Simulation summary

In4GaAs2Sb3 [I-4m2], neutral gallium-on-indium antisite defect (next to 4 Sb), 30 atoms per supercell, pure elements as reference; DFT-r2SCAN; formation energy: -0.01 eV
La8IrPt5 [I-4], hafnium-on-lanthanum substitution (next to 3 Pt), doped with 6.25% hafnium; DFT-r2SCAN; lattice constant a: 9.035 Å; lattice constant c: 9.276 Å; mean distance from the doped site to its 3 nearest neighbours: 2.771 Å; change in volume per atom: -0.872 %
Ta2Ru [Cmcm]; DFT-r2SCAN; density of states within about 0.4 eV of the Fermi level: 0.717 states/eV per atom
vacancy-ordered double perovskite cesium tellurium bromide [Fm-3m], neutral vacancy on the cesium sublattice, 36 atoms per supercell, pure elements as reference; SevenNet-0 (machine-learned potential) (remark: doubtful: the cell's symmetry or starting geometry may have kept it from a lower structure); formation energy: 3.72 eV